First-principles data

[r²SCAN+rVV10] short-circuited W(110)/Hf₀.₅Zr₀.₅O₂(001)/W(110) capacitor with a polar Pca2_1 film, 8 cation planes thick, ordered alloy, bcc W strained to fit the film, abrupt single-domain model, polarization counted from cubic fluorite, with 1/2 O removed and 1/2 F added for each outermost cation at its top interface (remark: not checked against measurements): difference in electron barrier height averaged over both contacts (upward minus downward polarisation) = 0.06 eV, ΔE (Pup state minus P_down state) = -0.13 J/m2, top electrode (TE) bias at which neither polarisation direction is energetically favoured (first-order approximation) = 0.11 V